We ran r2SCAN+rVV10 on the reaction NH2* → NH2(g) (desorption of a radical) at a surface C atom on otherwise H-covered 4H-SiC(000-1) (a neighbouring C bears H, 0.98 nm² cell) and found that its length of the C-N bond before it breaks is 1.50 Å.